Simulation summary

Within HSEsol, the point defect Mg_Cu^0 (next to 2 Cu and 8 Zn) in triclinic MgCu3Zn9 intermetallic in P-1, no. 2 (26-atom supercell) is found to have a N(E) within ~0.4 eV of E_F of 0.263 states/eV per atom.
Within GAM, Ti4Ta4W3 in C2/m is found to have a N(E) within ~0.4 eV of E_F of 1.109 states/eV per atom.
Within r2SCAN, tetragonal V8W intermetallic in I4/mmm, no. 139 is found to have a N(E) within ~0.4 eV of E_F of 1.424 states/eV per atom.
Within r2SCAN, tetragonal V4Co5 intermetallic in I4/mmm, no. 139 is found to have a N(E) within ~0.4 eV of E_F of 1.074 states/eV per atom.
The point defect Sb_In^0 in tetragonal manganese gold indium antimonide MnAu7In2Sb2 in I4/mmm, no. 139 (24-atom supercell) was studied in PBEsol (remark: not the ground state), where its N(E) within ~0.4 eV of E_F equals 0.449 states/eV per atom, its spin polarisation near the Fermi level equals -15.58 %, its net magnetic moment of the simulation cell (spin only) equals 8.954 μB and its maximum site-projected spin moment equals 4.182 μB.
Within BEEF-vdW, vanadium on the Mo site in rhombohedral molybdenum diboride (substituted fraction x = 1/8) is found to have a N(E) within ~0.4 eV of E_F of 0.319 states/eV per atom.
Within HSE06, tetragonal Mg2RuPt9 intermetallic in P4/mmm, no. 123 is found to have a N(E) within ~0.4 eV of E_F of 0.613 states/eV per atom.
Within vdW-DF, hexagonal hafnium tantalum carbide HfTa3C2 in P6_3/mmc, no. 194 is found to have a N(E) within ~0.4 eV of E_F of 0.581 states/eV per atom.
Within PBEsol, V substituting for Mn (site 1 of 2) in YScMn2CSi2 in Cm (1 in 8) is found to have a N(E) within ~0.4 eV of E_F of 0.633 states/eV per atom, a spin polarisation near the Fermi level of 4.81 %, a net magnetic moment of the simulation cell (spin only) of 4.384 μB and a maximum site-projected spin moment of 0.739 μB.
Within HSE06, the point defect V_Ga^0 in monoclinic copper gallium germanide Cu4GaGe in C2/m, no. 12 (24-atom supercell) is found to have a N(E) within ~0.4 eV of E_F of 0.231 states/eV per atom.
The point defect V_Nb^0 (site 1 of 2) in tetragonal TaNb5Ir2 intermetallic in P-4m2, no. 115 (32-atom supercell) was studied in optB88-vdW, where its N(E) within ~0.4 eV of E_F equals 0.774 states/eV per atom.
Within HSE03, the point defect V_Ge^0 in trigonal lanthanum silver aluminum germanide La3AgAl3Ge2 in P31m, no. 157 (27-atom supercell) is found to have a N(E) within ~0.4 eV of E_F of 0.421 states/eV per atom.